compound	symmetry	case	theory	remark	result
TiSi2	Cmcm	interstitial S, another low site, S next to 3 Si and 2 Ti, 1.36 Å from the nearest ideal Si site	r²SCAN	not checked against measurements	relative energy (above r2SCAN's most stable site, which has S next to 3 Si and 2 Ti; without zero-point energy) 0.00 eV
MoSi2	I4/mmm	interstitial Cl, another low site, Cl takes a site of Si and pushes that atom out, Cl next to 5 Mo and 5 Si, host Si displaced off the lattice sites, 0.22 Å from the nearest ideal Si site	PBEsol on rescaled r²SCAN geometries	not checked against measurements	relative energy (above r2SCAN's most stable site, which has Cl next to 2 Mo and 6 Si; without zero-point energy) 0.48 eV
NiSi (nickel monosilicide)	Pnma	interstitial I (I_i), alternative low-energy site, I replacing and ejecting Si, coordinated by 5 Ni and 4 Si, with one Si_Ni antisite, off-site Ni host atoms, 0.26 Å from closest ideal Si position	RPBE on rescaled r²SCAN geometries	not checked against measurements; the lowest interstitial has a host atom off its site, which may take a high barrier to reach; the small cell strains the interstitial, raising its energy	relative energy (above r2SCAN's most stable site, which has I next to 5 Ni and 3 Si, one Si atom moved from its own site to a site of Ni, host Ni displaced off the lattice sites; without zero-point energy) 0.05 eV
Ni2Si (dinickel silicide)	Pnma	interstitial S (S_i), another low-energy site, S coordinated by 5 Ni and 2 Si, 1.54 Å from the closest ideal Si lattice site	RPBE on rescaled r²SCAN geometries	not checked against measurements; the small cell strains the interstitial, raising its energy	relative energy (above r2SCAN's most stable site, which has S next to 4 Ni and 2 Si; without zero-point energy) 0.11 eV
Ta2N (ditantalum nitride)	P-31m	interstitial C (C_i), another low-energy site, C takes the site of one N and kicks it out, C with 6 Ta neighbors and 0.04 Å from the nearest ideal N site, host N off-lattice	r²SCAN+rVV10 on rescaled r²SCAN geometries	not checked against measurements; the lowest interstitial has a host atom off its site, which may take a high barrier to reach	relative energy (above r2SCAN's most stable site, which has C next to 6 Ta, host N displaced off the lattice sites; without zero-point energy) 0.10 eV
WC (tungsten carbide)	P-6m2	interstitial P (P_i), alternative low-energy site, P coordinated by 3 C, 1.68 Å from the nearest ideal C position	r²SCAN	not checked against measurements; the small cell strains the interstitial, raising its energy	relative energy (above r2SCAN's most stable site, which has P next to 6 W and 9 C, host C displaced off the lattice sites; without zero-point energy) 0.22 eV
TaSi2 (tantalum disilicide)	P6222	interstitial O (O_i), alternative low-energy configuration, O coordinated to 2 Si and 2 Ta, 1.40 Å from the closest Si site of the defect-free lattice	r²SCAN	not checked against measurements	relative energy (above r2SCAN's most stable site, which has O next to 2 Si; without zero-point energy) 0.14 eV
Al	Fm-3m	interstitial He, another low site, He next to 4 Al, 1.72 Å from the nearest ideal Al site	r²SCAN	not checked against measurements	relative energy (above r2SCAN's most stable site, which has He next to 6 Al; without zero-point energy) 0.09 eV
VSi2 (vanadium disilicide)	P6222	interstitial O (O_i), alternative low-energy configuration, O coordinated to 2 Si and 2 V, 1.66 Å from the closest Si site of the defect-free lattice	RPBE on rescaled r²SCAN geometries	not checked against measurements	relative energy (above r2SCAN's most stable site, which has O next to 2 Si and 2 V; without zero-point energy) 0.06 eV
Al3Ni2	P-3m1	interstitial Br (Br_i), alternative low-energy site, Br coordinated by 6 Al and 1 Ni, host Ni displaced off lattice sites, 0.78 Å from the nearest ideal Ni site	RPBE on rescaled r²SCAN geometries	not checked against measurements; the lowest interstitial has a host atom off its site, which may take a high barrier to reach	relative energy (above r2SCAN's most stable site, which has Br next to 7 Al, host Ni displaced off the lattice sites; without zero-point energy) 0.03 eV
V2N	P-31m	interstitial B, another low site, B next to 6 V and 2 N, 1.96 Å from the nearest ideal V site	RPBE on rescaled r²SCAN geometries	not checked against measurements; the lowest interstitial has a host atom off its site, which may take a high barrier to reach	relative energy (above r2SCAN's most stable site, which has B next to 6 V and 1 N, host N displaced off the lattice sites; without zero-point energy) 0.13 eV
TaN (tantalum mononitride)	P-62m	interstitial He (He_i), alternative low-energy configuration, He coordinated to 1 Ta and 3 N, 1.57 Å from the closest Ta site of the defect-free lattice	PBEsol on rescaled r²SCAN geometries	not checked against measurements	relative energy (above r2SCAN's most stable site, which has He next to 4 Ta and 6 N; without zero-point energy) -0.10 eV
ZrSi2 (zirconium disilicide)	Cmcm	interstitial C (C_i), alternative low-energy configuration, C coordinated to 3 Si and 2 Zr, 1.83 Å from the closest Si site of the defect-free lattice	r²SCAN	not checked against measurements	relative energy (above r2SCAN's most stable site, which has C next to 3 Si and 2 Zr; without zero-point energy) 0.13 eV